DFT results

We ran B3LYP-D4/C-PCM on the aqueous cleavage of the Si-O bond of Si(OH)2-O in the ring Si(OH)2O(Si(OH)2O)2 (a cluster model of strained SiO2) by HF with H3O⁺ (3 extra explicit H2O, [preassociated etchant] = 1 M, associative mechanism) (remark: this method missed its lab check) and found that its Gibbs energy rise at 25 °C (between the two points that set ωB97M-V's barrier) is 42.1 kJ/mol.